Simulation summary

r2SCAN+rVV10 run on F-Si(100) surface (2×1, 1 F on each dimer atom), etch step (*Si)2(*SiF)SnF + HF(g) → (*Si)2SnF2 + *SiHF (HF breaking the Sn-Si dimer bond; Sn in place of the reacting Si atom), in-plane cell area of 1.18 nm² finished: ZPE correction to the activation energy from the adsorbed state = -0.10 eV, ΔE_ZPE of the transition state vs. separated reactants = -0.03 eV, ΔZPE for reactant adsorption = 0.06 eV, zero-point vibrational energy (ZPVE) contribution to the reaction energy from isolated reactants to product = 0.02 eV
r2SCAN+rVV10 run on AlN(10-10), with one NH2 on each top Al and one H on each top N, reaction N-AlCl2* + H → N-AlCl* + HCl (ligand's removal by a hydrogen atom; following N-H* + AlCl3 → N-AlCl2* + HCl; the grafted Al is bonded to one N and two NH2 of the surface), 0.93 nm² cell finished: zero-point energy correction to the activation energy from the adsorbed state = 0.06 eV, ΔE_ZPE of the TS with respect to the separated reactants = 0.11 eV, zero-point correction to E_ads before reaction = 0.04 eV, zero-point energy correction to the reaction energy from the separated reactants to the separated products = 0.13 eV
r2SCAN+rVV10 run on α-quartz SiO2(0001) surface with 9.7 geminal OH groups per nm², etch step (*O)SiF3 + H2(g) → *OH + SiHF3(g) (H2 breaking the last Si-O back bond; once the site has reacted with 1 HF), in-plane cell area of 1.44 nm² finished: ZPE correction to the activation energy from the adsorbed state = 0.09 eV, ΔE_ZPE of the transition state vs. separated reactants = 0.15 eV, ΔZPE for reactant adsorption = 0.06 eV, zero-point energy correction to the reaction energy from separated reactants to separated products = 0.20 eV
r2SCAN+rVV10 run on adsorbate-free Ge(001)-(2×1), reaction AsH3(g) → AsH2* + H* (dissociative adsorption) at the two atoms of one dimer (bare Ge and bare Ge), surface supercell of 2.56 nm² finished: zero-point energy correction to the activation energy from the adsorbed state = -0.09 eV, ΔE_ZPE of the TS with respect to the separated reactants = -0.03 eV, zero-point correction to E_ads before reaction = 0.06 eV, zero-point correction to ΔE_rxn, from the separated reactants to the product = 0.05 eV
r2SCAN+rVV10 run on Si0.5Ge0.5(100)(2×1) with one H per dimer atom, etch step (*Ge)2(*SiH)Ge(OH) + H2O(g) + H2O(g) → (*Ge)2Ge(OH)2 + *SiH2 + H2O(g) (H2O breaking the Ge-Si dimer bond, with a second H2O as the proton's relay), cell area 1.22 nm² (remark: one random arrangement of the alloy; the saddle covers only part of the step) finished: zero-point correction to the activation barrier from the adsorbed state = -0.15 eV, ZPVE correction to the saddle-point energy relative to isolated reactants = 0.05 eV
r2SCAN+rVV10 run on β-Si3N4(0001) terminated with 6.0 NH2 and 6.0 NH groups per nm², reaction N-SiH2Cl* + NH3 → N-SiH2(NH2)* + HCl (co-reactant's ligand exchange; following N-H* + SiH2Cl2 → N-SiH2Cl* + HCl; the grafted Si is bonded to one NH of the surface), surface supercell of 1.50 nm² finished: zero-point energy correction to the activation energy from the adsorbed state = 0.02 eV, ΔE_ZPE of the TS with respect to the separated reactants = 0.09 eV, zero-point correction to E_ads before reaction = 0.07 eV, zero-point energy correction to the reaction energy from the separated reactants to the separated products = -0.07 eV
r2SCAN+rVV10 run on bare a-HfO2, etch step PF3(g) → F (on 1 Hf) + PF2 (on 1 O) (PF3 breaking its P-F bond), cell area 1.19 nm² (remark: one patch of a glass that a learned potential made) finished: zero-point correction to the activation barrier from the adsorbed state = -0.02 eV, ZPVE correction to the saddle-point energy relative to isolated reactants = 0.00 eV, ΔZPE of adsorption before reaction = 0.02 eV, change in zero-point energy from the separated reactants to the product = 0.02 eV
r2SCAN+rVV10 run on H-covered Si(001)-2×1, strained by +3.0% in its plane, reaction C (second layer) + Si (top layer) → C (top layer) + Si (second layer) (direct exchange between the top two layers; the two bonded atoms swap places directly, with no adatom or vacancy to help), surface supercell of 2.51 nm² (remark: a structure isn't fully relaxed; its electronic state is in doubt) finished: zero-point energy correction to the activation energy = -0.04 eV